{"formula": "polar orthorhombic (Pca21) HfO2 with Al on 12.5% of the cation sites and Mo on 6.25% of the cation sites", "case": "stress-free, one quasi-random Hf26Al4Mo2O64 cell, single domain, axis 1 the long one and 3 along the polarization as counted from fluorite", "xc": "LDA", "remark": "not checked against measurements", "e33 [C m⁻²]": -2.07, "e31 [C m⁻²]": -2.74, "e32 [C m⁻²]": -2.03, "e15 [C m⁻²]": -0.52, "e24 [C m⁻²]": 0.60}
{"formula": "gas-phase dissociative electron attachment e⁻ + BPhCl2 → BPhCl + Cl⁻", "xc": "CCSD(T)//ωB97X-D3(BJ)", "remark": "not checked against measurements", "thermochemical threshold Eth(0 K) [eV]": 1.69}
{"formula": "amorphous phase of In-Ga-Zn-O with 3:2:1 cation stoichiometry", "case": "In atom (bonded to 6 O; 3.29 Å from the defect) at an O vacancy with one H 3.5 Å away (charge -1; as H on metal; the missing O was bonded to 1 Ga and 3 Zn; the metals nearest to the vacant site are Zn at 1.5 Å, Ga at 1.7 Å, Zn at 2.0 Å, In at 3.3 Å and Ga at 3.5 Å)", "xc": "r2SCAN", "remark": "such values missed their lab check, which had only other elements; a learned potential made the glass; metals trap two of the electrons, and in HSE06 such forms are almost never as stable as charge +1", "¹¹⁵In quadrupole coupling C_Q (eQV_zz/h) [MHz]": 186, "electric field gradient asymmetry parameter": 0.69}
{"formula": "polar orthorhombic (Pca21) HfO2 with La on 6.25% of the cation sites and compensating vacancies on 1.56% of the O sites", "case": "(001) film at +2% biaxial strain, one quasi-random Hf30La2O63 cell, uniform polarization reversal with oxygen crossing the cation planes, through Pbcm", "xc": "r2SCAN", "remark": "not checked against measurements", "barrier height for polarization switching [meV per formula unit]": 179.0, "total energy change on polarization reversal with the dopant configuration frozen [meV per formula unit]": 8.1, "ferroelectric polarization Ps along c, half of the total reversal 2P_s [μC cm⁻²]": 72.0}